Calculated properties

Q: What does r2SCAN meta-GGA give for Ge_Al at the (112)[1-10] symmetric tilt grain boundary in θ-CuAl2 (most stable site, one solute atom per 0.83 nm²)?
A: The d_min(Ge-Cu) at the Ge solute is 2.43 Å, the d_min(Ge-Al) at the Ge solute is 2.62 Å, the Ge solute charge from Bader analysis is -1.00 e and the V_Vor(Ge solute) is 17.5 Å3.